First-principles data

Compound & Symmetry & System & Theory & Result \\
\hline
YPd$_2$Zn & Fm$\bar{3}$m & - & DFT (r2SCAN) & density of states within about 0.2 eV of the Fermi energy 0.514 states/eV per atom; avg. Fermi velocity v$_F$ 7.218 10⁵ m/s; direction-averaged ω$_p$ 6.683 eV; product of resistivity and electron mean free path, averaged over directions 8.856 10⁻¹⁶ Ω m² \\
HfZr$_3$C$_4$ & Cm & fixed HfZr$_3$B$_4$ cell & hybrid DFT (HSE06) & density of states within about 0.2 eV of the Fermi energy 0.100 states/eV per atom \\
TiTaNbRh & F$\bar{4}$3m & fixed TiTaMoRh cell & HSEsol & density of states within about 0.2 eV of the Fermi energy 0.788 states/eV per atom \\
V$_5$RuGe$_2$ & P$\bar{4}$m2 & - & BEEF-vdW & density of states within about 0.2 eV of the Fermi energy 0.566 states/eV per atom \\